Crystal	Symmetry	Case	Functional	Remark	Result
HfO2 (hafnium oxide)	Pca21, no. 29	Si_Hf-Zr_Hf pair, charge +1, spin 1/2, about C1 symmetry, nucleus: Hf with 7 O at 2.01 to 2.48 Å, 2.48 Å from the atom with the most spin	HSE06	the electron may be partly the host's own	atomic spin population (Voronoi partitioning) -0.004 electrons; atomic d spin population ρd (PAW sphere) -0.003 electrons
4H-SiC	P63mc	B on Si's site next to Be on Si's site, 4H polytype, charge 0, spin 1/2, on the hexagonal site of Si and the hexagonal site of Si, about C1 symmetry, nucleus: Si with 4 C at 1.86 to 1.90 Å, 1.86 Å from the atom with the most spin	DD-PBE0 on HSE06 geometries	the cell is far too small for this state	atomic spin population (Voronoi partitioning) 0.000 electrons